LAK on r²SCAN geometries predicts that an O atom (bonded to 1 In, 1 Ga and 1 Zn; 3.03 Å from the defect) at an O vacancy holding two H (charge 0; as two H on metals; the missing O was bonded to 2 Ga and 1 Zn; nearest metals Zn at 1.9 Å, Ga at 1.9 Å, Ga at 2.1 Å, Ga at 3.0 Å and Ga at 3.1 Å) in amorphous In-Ga-Zn oxide (In:Ga:Zn = 1:1:4) (remark: such values missed their lab check; a learned potential made the glass; includes a lasting rearrangement of the glass) has a ¹⁷O C_Q of 5.29 MHz.